Computed values

SnTiMoTe6 (Cm) | DFT (LDA) (remark: doubtful) | N(E) within ~0.2 eV of EF: 0.467 states/eV per atom
Bi2VAsO8 (I-4), +1.6% biaxial strain parallel to (110), zero out-of-plane strain | DFT-PBE (remark: doubtful) | direction-averaged hole mass mh (harmonic mean): 1.199 mₑ
Na4LiBr5 (I4/mmm), +0.5% strain applied along the [001] axis | DFT-PBE (remark: without LO-TO splitting) | highest optical phonon frequency at Γ: 223 cm^-1
Ge2V3O8 (P21/c) | PBE+U | maximum local spin moment: 2.660 Bohr magnetons
NbSbCl (R3m) | DFT (r2SCAN) (remark: doubtful: it includes the strain energy of another functional's geometry) | E_f: -0.59 eV atom⁻¹
Cs2SnBr6 (Fm-3m), in the Cs2SnCl6 lattice | DFT (LDA) | calculated smallest valence-to-conduction band gap at the same k-point: 0.567 eV
In3GaTe2Se2 (P3m1) | PBE+D3(BJ) | E_f: -0.36 eV atom⁻¹
Mo2Si5C7 (R3m), +2% biaxial strain in the (0001) plane | PET-OMAD-S (machine-learned potential) | cell volume per atom: 11.3 Å³/atom
zircon ThGeO4, -3% strain applied along the [100] axis | hybrid DFT (HSE06) | calculated Eg: 5.65 eV
SiSn (P63mc) | revTPSS (remark: doubtful: it includes the strain energy of another functional's geometry) | total energy with respect to the P-3m1 structure: -69.22 meV/atom
In2PAs (Pmm2), (001)-plane biaxial strain: +4.5% | DFT-PBEsol | calculated Eg: 0.00 eV
Li2CdMnF7 (Imma) | PBE+U | unit-cell edge length a: 7.729 angstrom | lattice parameter b: 10.52 angstrom | lattice constant c: 7.384 angstrom
Hf2SnS6, two-dimensional structure, in the Hf2TiS6 lattice | DFT (LDA) | calculated smallest valence-to-conduction band gap at the same k-point: 1.044 eV
W3Ni2Al4 (C222), at 2.5 gigapascals | DFT-PBEsol | N(E) within ~0.2 eV of EF: 0.726 states/eV per atom
Mn2Fe2PdNi3 (P4mm) | PET-OMat-S (machine-learned potential) | E_f: -0.04 eV atom⁻¹
La4Y2O9 (R3), (0001)-plane biaxial strain: -1% | B3LYP+D3(BJ)-ATM | calculated Eg: 5.97 eV